Computed values

FrVS2 (C2/c) was studied in HSE06, where its calculated band gap equals 1.60 eV.

Within r2SCAN, Zr3GaAl3 (C2/m) is found to have an interband ε2 (3 eV) of 14 and an interband ε2 (5 eV) of 12.

Within r2SCAN, MoMnInC (P-3m1) is found to have a site moments (Mn) of 2.43 μB and a site moments (In) of -0.05 μB.

BaMgNiGa2 (P4/mmm) was studied in r2SCAN, where its mean Bader basin volume (Ba) equals 28.2 Å³, its mean Bader basin volume (Mg) equals 9.7 Å³, its mean Bader basin volume (Ni) equals 23.4 Å³ and its mean Bader basin volume (Ga) equals 24.1 Å³.